With r2SCAN+rVV10, we obtain for an isolated GeO2(100) slab of 2 cation planes built from the α-PbO2-like Pbcn phase (indices based on a 4.3 × 5.3 × 4.8 Å unit cell, bare surfaces) (remark: not checked against measurements; the film left that phase as it relaxed, and what it became depends on the search) an average Bader charge on the cations of cation plane 1, counting inwards from the surface (mean of the two sides) of 2.46 e.

Calculations on a free-standing (101) film of 8 cation layers cut from polar orthorhombic (Pca21) HfO2 (polar axis c, with 3 HCl taken up on each face per 36 Å² cell) with r2SCAN+rVV10 (remark: not checked against measurements; it may have no barrier to the lower form; only metastable) yield a ⟨q_Bader⟩ of cations in cation layer 1 (numbered from the surface that P points to) of 2.59 e, a ⟨q_Bader⟩ of cations in cation layer 2 (numbered from the surface that P points to) of 2.63 e, a ⟨q_Bader⟩ of cations in cation layer 3 (numbered from the surface that P points to) of 2.65 e, a ⟨q_Bader⟩ of cations in cation layer 4 (numbered from the surface that P points to) of 2.66 e, a ⟨q_Bader⟩ of cations in cation layer 5 (numbered from the surface that P points to) of 2.67 e and a ⟨q_Bader⟩ of cations in cation layer 6 (numbered from the surface that P points to) of 2.66 e.

Calculations on an unsupported (101) nanosheet comprising 3 cationic layers of t-Hf0.5Zr0.5O2 (P42/nmc) (hkl for a, b, c = 3.6, 3.6, 5.2 Å, Hf and Zr on alternating planes, lateral lattice relaxed, per-area values on the as-cut area, no adsorbates) with r2SCAN+rVV10 (remark: not checked against measurements) yield an average Bader charge per cation in cation layer 1 from the higher-E_vac surface of 2.66 e, an average Bader charge per cation in cation layer 2 from the higher-E_vac surface of 2.67 e and an average Bader charge per cation in cation layer 3 from the higher-E_vac surface of 2.66 e.

With r2SCAN+rVV10, we obtain for an unsupported (11-20) slab of corundum-type α-Ga2O3 (space group R-3c) containing 10 cation layers (indices based on a 5.0 × 5.0 × 13.4 Å unit cell, bare surfaces) (remark: not checked against measurements) an average Bader charge on the cations of cation plane 1, counting inwards from the surface (mean of the two sides) of 1.91 e, an average Bader charge on the cations of cation plane 2, counting inwards from the surface (mean of the two sides) of 1.97 e, an average Bader charge on the cations of cation plane 3, counting inwards from the surface (mean of the two sides) of 1.98 e, an average Bader charge on the cations of cation plane 4, counting inwards from the surface (mean of the two sides) of 1.98 e and an average Bader charge on the cations of cation plane 5, counting inwards from the surface (mean of the two sides) of 1.98 e.

With r2SCAN+rVV10, we obtain for a freestanding (100)-oriented cubic fluorite CeO2 (Fm-3m) film 6 cation layers thick (O → 2 F substitution, 1 per 29 Å² on each side) (remark: not checked against measurements) an average Bader charge on the cations of cation plane 1, counting inwards from the surface (mean of the two sides) of 2.42 e, an average Bader charge on the cations of cation plane 2, counting inwards from the surface (mean of the two sides) of 2.38 e and an average Bader charge on the cations of cation plane 3, counting inwards from the surface (mean of the two sides) of 2.38 e.